First-principles data

AsTeBr (C2/m, #12) by r2SCAN+rVV10 -> ρ_calc 5.47 g/cc, ΔE vs. competing phases 20 meV atom⁻¹, cohesive energy 2.58 eV per atom
Ra2NF (R-3m, #166) by r²SCAN -> ρ_calc 7.94 g/cc, ΔE vs. competing phases 26 meV atom⁻¹, cohesive energy 3.90 eV per atom
LaAg2Bi2 intermetallic (P4/nmm, #129) by r2SCAN+rVV10 -> ρ_calc 9.44 g/cc, ΔE vs. competing phases 231 meV atom⁻¹, cohesive energy 3.46 eV per atom, density of states at the Fermi level 0.39 per eV per atom
BaFeF4 (barium iron fluoride) (Cmc2_1, #36) by r2SCAN+U -> ρ_calc 4.88 g/cc, ΔE vs. competing phases -4 meV atom⁻¹; vs lab value: density = 4.74 g/cm³
Li6O(PO4)Br (F-43m) by r²SCAN -> ρ_calc 2.73 g/cc, ΔE vs. competing phases -2 meV atom⁻¹, cohesive energy 4.50 eV per atom
layered Li2MnO3 by r2SCAN+U -> ρ_calc 3.93 g/cc, ΔE vs. competing phases -82 meV atom⁻¹; vs lab value: density = 3.9 g/cm³ (monoclinic)
Na2Ti3O7 (sodium titanium oxide) (P2_1/m, #11) by r²SCAN -> ρ_calc 3.46 g/cc, ΔE vs. competing phases 8 meV atom⁻¹, cohesive energy 6.03 eV per atom; vs lab value: density = 3.507 g/cm³
BiSbTe2 (P3m1, #156) by optB86b-vdW -> ρ_calc 7.13 g/cc, ΔE vs. competing phases 46 meV atom⁻¹, density of states at the Fermi level 0.01 per eV per atom